Na2HoIO6 (P21/c) / r2SCAN / nearest-neighbour bond length d(I–O): 1.87 Å / nearest-neighbour bond length d(Ho–O): 2.21 Å / nearest-neighbour bond length d(Na–O): 2.37 Å
TlTaO3 (P-31c) / r2SCAN+rVV10 / nearest-neighbour bond length d(Ta–O): 1.99 Å / nearest-neighbour bond length d(Tl–O): 2.57 Å
Ag2AlSc3 (Cmmm, No. 65) / r2SCAN / nearest-neighbour bond length d(Sc–Ag): 2.87 Å / nearest-neighbour bond length d(Sc–Al): 2.95 Å
Co2Se3Ta (P21/m, No. 11) / r2SCAN+rVV10 / nearest-neighbour bond length d(Co–Se): 2.40 Å / nearest-neighbour bond length d(Ta–Se): 2.51 Å
Cl12K2Pb5 (C2/m, No. 12) / r2SCAN+rVV10 / nearest-neighbour bond length d(Pb–Cl): 2.72 Å / nearest-neighbour bond length d(K–Cl): 3.03 Å
Sr6Mn3RuO14 (Amm2) / r2SCAN+U / nearest-neighbour bond length d(Mn–O): 1.88 Å / nearest-neighbour bond length d(Ru–O): 1.93 Å / nearest-neighbour bond length d(Sr–O): 2.45 Å
H4Sn (C2/c, No. 15) / r2SCAN+rVV10 / nearest-neighbour bond length d(Sn–H): 1.71 Å
SbSe2Tl (P21/m, No. 11) / r2SCAN+rVV10 / nearest-neighbour bond length d(Sb–Se): 2.59 Å / nearest-neighbour bond length d(Tl–Se): 3.02 Å
K3Nb2O9Pu (P-3m1, No. 164) / r2SCAN / nearest-neighbour bond length d(Nb–O): 1.99 Å / nearest-neighbour bond length d(Pu–O): 2.13 Å / nearest-neighbour bond length d(K–O): 2.87 Å
Ag2As2O7 (C2/m, No. 12) / r2SCAN / nearest-neighbour bond length d(As–O): 1.67 Å / nearest-neighbour bond length d(Ag–O): 2.12 Å
B4O12SrY3 (R32, No. 155) / r2SCAN / nearest-neighbour bond length d(B–O): 1.37 Å / nearest-neighbour bond length d(Y–O): 2.22 Å / nearest-neighbour bond length d(Sr–O): 2.58 Å
CK3NiO7P (Pmmn, No. 59) / r2SCAN+U / nearest-neighbour bond length d(C–O): 1.27 Å / nearest-neighbour bond length d(P–O): 1.54 Å / nearest-neighbour bond length d(Ni–O): 2.03 Å / nearest-neighbour bond length d(K–O): 2.69 Å